DFT results

Ge8SiC (space group Imm2, #44), [100]–[010] shear strain: +1.12% by LDA -> computed bandgap 0.00 eV
WMoO4 (space group Cmmm) by HSE06 -> computed bandgap 0.00 eV
macedonite (TiPbO3) by HSE06 -> computed bandgap 2.97 eV
Ta2ScNa2O8 (space group P4/mmm, #123) by PBE -> computed bandgap 0.00 eV
HfC (space group P63mc), -1% biaxial strain in the (0001) plane by PBE0@PBE -> computed bandgap 2.08 eV
GaS, two-dimensional crystal by HSE06@PBE -> computed bandgap 3.27 eV
Li2ClBr (space group Amm2, #38) by HSE06@PBE -> computed bandgap 5.37 eV
Cs2BaSnI6 (space group P4/m), +1% biaxial strain in the (001) plane, other dimensions held by PBEsol -> computed bandgap 1.54 eV
K3InCl6 (space group Fm-3m) by PBEsol -> computed bandgap 3.68 eV
B2 TiRu (space group Pm-3m), +0.8% biaxial strain in the (110) plane by r2SCAN -> computed bandgap 0.00 eV [measured: unstrained TiRu (B2, Pm-3m): band gap = 0 eV (a metal, no gap)]
Sb3As5O12 (space group P1, #1) by HSE06@PBE -> computed bandgap 4.34 eV
Zn2SSe (space group F-43m, #216) by PBE -> computed bandgap 1.40 eV
GeBiSbTe4, sheet by HSE06@PBE -> computed bandgap 1.28 eV
Pb3Si3N8 (space group R3, #146) by B3LYP -> computed bandgap 1.77 eV
FeBi2ScO6 (space group R3, #146), uniaxial [0001] strain of -0.75% by HSEsol (remark: not the ground state) -> computed bandgap 3.44 eV
NiMnCl4 (space group Cmmm, #65) by HSE06 -> computed bandgap 2.80 eV
Zn3Zr (space group Pm-3m, #221) by r2SCAN+rVV10 -> computed bandgap 0.00 eV
spinel NbZnLiO4 by HSE06@PBE -> computed bandgap 4.93 eV
WSnLi2O6 (space group P4/m, #83), under 10 GPa by PBEsol -> computed bandgap 2.61 eV
cassiterite (SnO2) by PBEsol -> computed bandgap 1.01 eV [measured: band gap = 3.5 eV (rutile)]
SnInAg7Au (space group Pm, #6), uniaxial [001] strain of +1.6% by r2SCAN -> computed bandgap 0.00 eV
V2Pd2GeSi3 (space group Pm, #6) by PBE -> computed bandgap 0.00 eV
PbSb2O6-type CaSb2O6 (space group P-31m), +2.25% uniaxial strain along [1-100] by GW (G0W0@PBE) -> computed bandgap 4.74 eV [measured: unstrained CaSb2O6 (layered structure, P-31m): band gap = 3.6 eV]
Sn2Ti2S5Se3 (space group Pm, #6), uniaxial [100] strain of -0.8% by rev-vdW-DF2 -> computed bandgap 0.00 eV